1. wurtzite BeO (space group P63mc), N on O's site: DD-RSH-CAM (remark: the carriers may be the host's own; a charge may not be stable; a further charge may be stable; this method missed its lab check) highest stable charge q 5 e
2. monoclinic Ga2O3, point defect Be_Ga, 4i Wyckoff site, 4 O neighbours, mean distance 1.85 Å: DD-RSH-CAM (remark: this method missed its lab check) highest stable charge q 3 e, lowest stable charge state -1 e
3. zinc-blende CdS, point defect H_i: DD-RSH-CAM (remark: this method missed its lab check) highest stable charge q 1 e, lowest stable charge state -1 e
4. baddeleyite-type HfO2, point defect Cr_Hf: DD-RSH-CAM (remark: this method missed its lab check) highest stable charge q 1 e, lowest stable charge state -2 e
5. zincite (ZnO), point defect La_Zn: HSE06 hybrid DFT (remark: a further charge may be stable; this method missed its lab check) highest stable charge q 1 e, lowest stable charge state 0.00 e
6. HfZrO4 (space group No. 2), point defect B_Hf, alloy with ordered site occupancies: HSE06 hybrid DFT (remark: a further charge may be stable; not checked against measurements) highest stable charge q 3 e, lowest stable charge state -1 e
7. alpha-Ge, point defect B_i: r²SCAN with HSE06 band edges (remark: a lower state may be missing; the guest may have taken a host atom's site; this method missed its lab check) highest stable charge q 1 e
8. 3R-MoS2 (space group R3m), interstitial W: DD-RSH-CAM (remark: a lower state may be missing; a further charge may be stable; this method missed its lab check) highest stable charge q 2 e, lowest stable charge state 0.00 e
9. ScAl7N8 (space group Cm), interstitial Co, an ordered alloy: DD-RSH-CAM (remark: a lower state may be missing; a charge may not be stable; this method missed its lab check) highest stable charge q 3 e
10. monoclinic ZrO2 (space group No. 14), point defect P_O, Wyckoff 4e, neighbour shell 3 × Zr + 1 × O, d_avg = 2.21 Å: HSE06 hybrid DFT (remark: a further charge may be stable; not checked against measurements) highest stable charge q 5 e, lowest stable charge state -1 e
11. α-Si3N4, point defect P_i: DD-RSH-CAM (remark: a lower state may be missing; a further charge may be stable; this method missed its lab check) highest stable charge q 3 e
12. ZnInGaO4 (space group No. 160), point defect Rh_In: HSE06 hybrid DFT (remark: a charge may not be stable) highest stable charge q 2 e
13. anatase TiO2 (space group I41/amd), H on O's site: HSE06 hybrid DFT (remark: a further charge may be stable; this method missed its lab check) highest stable charge q 1 e, lowest stable charge state 0.00 e
14. 3C-SiC (space group F-43m), Hf on C's site: DD-RSH-CAM (remark: a charge may not be stable) highest stable charge q 4 e
15. CuAu-ordered GaAlAs2 (space group P-4m2), interstitial Ag, an ordered alloy: HSE06 hybrid DFT (remark: a lower state may be missing; this method missed its lab check) highest stable charge q 1 e
16. zinc-blende GeSi, point defect B_Ge: HSE06 hybrid DFT (remark: not checked against measurements) highest stable charge q 0.00 e, lowest stable charge state -1 e